DFT results

Within DFT (r2SCAN), oxygen [C2/m] (external pressure of 1.5 GPa) (remark: doubtful) is found to have a hole effective mass m_h* harmonically averaged over directions of 1.597 m₀.
Within DFT (r2SCAN), CdGa2O4 [P-42m] (remark: doubtful) is found to have a hole effective mass m_h* harmonically averaged over directions of 0.849 m₀.
Lu3IrO6 [R-3] was studied in MS1 (remark: doubtful), where its hole effective mass m_h* harmonically averaged over directions equals 2.396 m₀.
Within r²SCAN+D3(BJ)-ATM+SOC, CH4N2Se [Pmc2_1] (at the lattice parameters of CH4N2S) (remark: doubtful: a control may not isolate what it is meant to, or may not be quite as described) is found to have a hole effective mass m_h* harmonically averaged over directions of 0.946 m₀.
Ca3Nb2O8 [R-3m] was studied in DFT (PBEsol) (remark: doubtful), where its hole effective mass m_h* harmonically averaged over directions equals 1.849 m₀.
Within rVV10, C9H8ClNO3 [P-1] (external pressure of 3 GPa) (remark: doubtful) is found to have a hole effective mass m_h* harmonically averaged over directions of 3.760 m₀.
Within hybrid DFT (HSE06), AuInGeSe2S2 [C2] (under uniaxial strain of +1.6% in the [100] direction, other dimensions fixed) (remark: doubtful) is found to have a hole effective mass m_h* harmonically averaged over directions of 1.309 m₀.
C5H5NO3S [P2_1/c] (external pressure of 4 GPa) was studied in r²SCAN+D3(BJ) (remark: doubtful), where its hole effective mass m_h* harmonically averaged over directions equals 5.735 m₀.